Computed values

## β-gallium oxide, substitutional Rh on the Ga site (Rh(Ga)), octahedral Ga site, neutral, averaged over directions
PBEsol (partly with r²SCAN force constants) + T-matrix and Boltzmann transport results
remark: the same calculation in r2SCAN missed its lab check
phonon thermal conductivity at 300 K and a defect density of 1 × 10¹⁷ cm⁻³: 17.0 W m⁻¹ K⁻¹
lattice thermal conductivity κ_L (300 K, 1e18 defects/cm³): 17.0 W m⁻¹ K⁻¹
300 K lattice thermal conductivity at a defect density of 1E19 cm-3: 16.9 W m⁻¹ K⁻¹
lattice contribution to the thermal conductivity at 300 K with 1 × 10²⁰ defects per cm³: 16.3 W m⁻¹ K⁻¹
lattice thermal conductivity at 300 K for a defect concentration of 1 × 10²¹ cm⁻³: 13.0 W m⁻¹ K⁻¹

## 3C-SiC (F-43m), Y on Si's site, neutral, 1 unpaired electron
r²SCAN + T-matrix and Boltzmann transport results
remark: this method missed its lab check; leaves out scattering by the defect's spin or reorientation; may not be converged in the phonon mesh
phonon thermal conductivity at 300 K and a defect density of 1 × 10¹⁷ cm⁻³: 500 W m⁻¹ K⁻¹
lattice thermal conductivity κ_L (300 K, 1e18 defects/cm³): 471 W m⁻¹ K⁻¹
300 K lattice thermal conductivity at a defect density of 1E19 cm-3: 367 W m⁻¹ K⁻¹
lattice contribution to the thermal conductivity at 300 K with 1 × 10²⁰ defects per cm³: 186 W m⁻¹ K⁻¹